Computed values

Within r2SCAN+rVV10, monoclinic In2TeSe4 (C2/m) is found to have a volume of 28.8 Å³/atom.

tetragonal intermetallic Na4Bi3 (I4/mmm) was studied in vdW-DF3-opt2, where its volume equals 29.3 Å³/atom.

Within DFT (r2SCAN), orthorhombic lithium niobium nitride LiNbN2 (Pnma) is found to have a bulk modulus of 119 GPa.

Lu6WO12 (P21/c) was studied in hybrid DFT (HSE06), where its computed band gap equals 4.27 eV.